rev-vdW-DF2 on r²SCAN+rVV10 geometries predicts that one Ne atom in amorphous SiO2 of ordinary density, built by bond switching (remark: the same calculation in r2SCAN+rVV10 missed its lab check on average over such films; the glass is a bond-switching model; in some cells the top is approximate, as no saddle converged) has a gas permeation barrier, taken as the maximum insertion energy along the easiest path through the glass with respect to the free gas (median of 5 supercells) of 0.26 eV and a median migration energy E$_{m}$ of 5 model cells (deepest site to the peak of the lowest-barrier path across the glass) of 0.35 eV.